Simulation summary

LDA predicts that Nb5WC3 (space group P3m1) (remark: doubtful) has an electronic density of states near the Fermi level (within about 0.2 eV) of 0.418 states/eV per atom. HSEsol gives HfCu3S4 (space group P-43m) an electronic density of states near the Fermi level (within about 0.4 eV) of 0.655 states/eV per atom. PBEsol predicts that TiMoNbIr (space group F-43m) has a stiffness matrix element C44 of 90.07 GPa, a directionally averaged bare plasma frequency of 3.572 eV, an orientationally averaged ρλ figure of merit of 14.64 10⁻¹⁶ Ω m², a VRH Poisson's ratio of 0.311, a polycrystalline P-wave velocity of 5.726 km s⁻¹ and a transverse sound velocity v_t of the polycrystalline aggregate of 2.999 km s⁻¹. HSE06 predicts that Sr4ZnCdBi4 (space group Cm) (+3.6% biaxial strain in the (001) plane, other dimensions held) has a calculated energy band gap of 0.26 eV. LAK predicts that RbLiTl2BrCl3 (space group Pm) has an effective mass of electrons of 0.83 m0. PBEsol+SOC gives GdScO2 (space group R-3m) (at 12 GPa) a net spin moment of 1.73 μB/atom. TPSS gives RuSi (space group Pnma) an electronic density of states near the Fermi level (within about 0.2 eV) of 0.675 states/eV per atom. PBEsol gives stannite-type CuMn2InSe4 (space group I-42m) (-2.25% biaxial strain in the (001) plane, other dimensions held) a maximum site-projected spin moment of 3.894 μB, a strain energy of 9.379 meV atom⁻¹ and a mean in-plane stress σ_∥ (positive = tensile) of -2.978 GPa. WC gives CaPb3Ga4O10 (space group P1) (remark: doubtful: it includes the strain energy of another functional's geometry) a mixing enthalpy with respect to Ima2 Ca2Ga2O5 and Ima2 Pb2Ga2O5 of 3.734 meV atom⁻¹. HISS+SOC gives WPtRu (space group P4/nmm) a calculated energy band gap of 0.00 eV. HSE06 gives KBrF2 (space group P63/mmc) a calculated min. direct gap of 4.335 eV. PBEsol gives CTiV (space group P-3m1) (2 + 2 superlattice) an electronic density of states near the Fermi level (within about 0.4 eV) of 0.828 states/eV per atom, a G_H of 96.03 GPa, a VRH-averaged elastic modulus E of 245.1 GPa, a stiffness matrix element C11 of 412.7 GPa, a stiffness matrix element C12 of 86.07 GPa and a stiffness matrix element C13 of 73.18 GPa.